First-principles data

r²SCAN run on Al4As4BiGa (space group I-4m2) finished: CBM effective mass = 0.12 m_e
GFN1-xTB (tight binding) run on lead selenide PbSe2 (space group Pa-3), +2.4% biaxial strain parallel to (111) finished: volume per atom = 27.8 Å3/atom
HSE run on strontium magnesium hydride SrMg2H6 (space group P-31m), -0.75% biaxial strain parallel to (11-20) finished: computed direct gap E_g,dir = 4.024 eV, strain energy E_s = 0.312 meV atom⁻¹, mean in-plane normal stress in the tension-positive convention = -0.515 GPa
HISS run on CCa2Ge2Os2 (space group C2/m), +3.6% shear deformation between [010] and [001] finished: minimum optical phonon frequency ω_min at the Γ point (imaginary modes negative) = 111.9 cm-1
HSE run on BaMg2O8Sb2 (space group R-3) finished: computed energy gap = 4.00 eV
r²SCAN+D3(BJ)-ATM run on barium aluminum molybdenum oxide Ba3Al2MoO9 (space group P-3m1) finished: ε_∞ (isotropic average) = 4.709, n_avg (long-wavelength limit, mean over directions) = 2.170, linear birefringence (e-ray index minus o-ray index) = -0.005
r²SCAN run on intermetallic Ca6AgAuGa4 (space group I4/mmm) finished: volume per atom = 24.3 Å3/atom
MACE-MPA-0+D3(BJ) (machine-learned potential) run on ordered LuTa0.5Nb0.5O4 (space group I-4) finished: E_f = -3.42 eV atom⁻¹